formula	space group	functional	result
Mn3SiC	Cmcm	r2SCAN	imaginary part of the dielectric constant due to interband transitions at 3 eV 12; imaginary part of the dielectric constant due to interband transitions at 5 eV 10
Ti2WPd	P4/mmm, tetragonal	r2SCAN	imaginary part of the dielectric constant due to interband transitions at 3 eV 14; imaginary part of the dielectric constant due to interband transitions at 5 eV 11
LaRh	Cmcm	r2SCAN	imaginary part of the dielectric constant due to interband transitions at 0.5 eV 45; imaginary part of the dielectric constant due to interband transitions at 0.75 eV 43; imaginary part of the dielectric constant due to interband transitions at 1 eV 36; imaginary part of the dielectric constant due to interband transitions at 1.25 eV 36; imaginary part of the dielectric constant due to interband transitions at 1.5 eV 33; imaginary part of the dielectric constant due to interband transitions at 2 eV 27
CaScAu4Al2	R-3m	r2SCAN	imaginary part of the dielectric constant due to interband transitions at 3 eV 7.4; imaginary part of the dielectric constant due to interband transitions at 5 eV 6.8
WRuB4	P-6m2, hexagonal	r2SCAN	imaginary part of the dielectric constant due to interband transitions at 0.5 eV 13; imaginary part of the dielectric constant due to interband transitions at 0.75 eV 44; imaginary part of the dielectric constant due to interband transitions at 1 eV 38; imaginary part of the dielectric constant due to interband transitions at 1.25 eV 15; imaginary part of the dielectric constant due to interband transitions at 1.5 eV 12; imaginary part of the dielectric constant due to interband transitions at 2 eV 13
silicon telluride	P-31m, trigonal	r2SCAN+rVV10	imaginary part of the dielectric constant due to interband transitions at 3 eV 19; imaginary part of the dielectric constant due to interband transitions at 5 eV 12
Mg3HfZn4	I4/mmm, tetragonal	r2SCAN	imaginary part of the dielectric constant due to interband transitions at 3 eV 20; imaginary part of the dielectric constant due to interband transitions at 5 eV 4.6
NiPtGa4	P4/mmm	r2SCAN	imaginary part of the dielectric constant due to interband transitions at 0.5 eV 78; imaginary part of the dielectric constant due to interband transitions at 0.75 eV 54; imaginary part of the dielectric constant due to interband transitions at 1 eV 27; imaginary part of the dielectric constant due to interband transitions at 1.25 eV 11; imaginary part of the dielectric constant due to interband transitions at 1.5 eV 7.4; imaginary part of the dielectric constant due to interband transitions at 2 eV 6.6
ZrAuInGa	Pmmm	r2SCAN	imaginary part of the dielectric constant due to interband transitions at 3 eV 14; imaginary part of the dielectric constant due to interband transitions at 5 eV 12
HfMoGa2	Pnma, orthorhombic	r2SCAN	imaginary part of the dielectric constant due to interband transitions at 0.5 eV 57; imaginary part of the dielectric constant due to interband transitions at 0.75 eV 46; imaginary part of the dielectric constant due to interband transitions at 1 eV 36; imaginary part of the dielectric constant due to interband transitions at 1.25 eV 29; imaginary part of the dielectric constant due to interband transitions at 1.5 eV 24; imaginary part of the dielectric constant due to interband transitions at 2 eV 20
Ba2CaPd3Sb4	P-4m2, tetragonal	r2SCAN+rVV10	imaginary part of the dielectric constant due to interband transitions at 3 eV 11; imaginary part of the dielectric constant due to interband transitions at 5 eV 6.6
Sc4SiC2Sb	P-6m2, hexagonal	r2SCAN	imaginary part of the dielectric constant due to interband transitions at 3 eV 9.1; imaginary part of the dielectric constant due to interband transitions at 5 eV 8.2
YRhAl	Pnma, orthorhombic	r2SCAN	imaginary part of the dielectric constant due to interband transitions at 0.5 eV 53; imaginary part of the dielectric constant due to interband transitions at 0.75 eV 41; imaginary part of the dielectric constant due to interband transitions at 1 eV 41; imaginary part of the dielectric constant due to interband transitions at 1.25 eV 32; imaginary part of the dielectric constant due to interband transitions at 1.5 eV 26; imaginary part of the dielectric constant due to interband transitions at 2 eV 14
Ca2Ni12Si7	P-6, hexagonal	r2SCAN	imaginary part of the dielectric constant due to interband transitions at 3 eV 9.9; imaginary part of the dielectric constant due to interband transitions at 5 eV 7.6
SrMg3Zn2	C2/m, monoclinic	r2SCAN	imaginary part of the dielectric constant due to interband transitions at 3 eV 6.5; imaginary part of the dielectric constant due to interband transitions at 5 eV 1.9
HfZrCN	R3m, rhombohedral	r2SCAN	imaginary part of the dielectric constant due to interband transitions at 0.5 eV 2.9; imaginary part of the dielectric constant due to interband transitions at 0.75 eV 1.1; imaginary part of the dielectric constant due to interband transitions at 1 eV 4.5; imaginary part of the dielectric constant due to interband transitions at 1.25 eV 2.3; imaginary part of the dielectric constant due to interband transitions at 1.5 eV 2.4; imaginary part of the dielectric constant due to interband transitions at 2 eV 3.0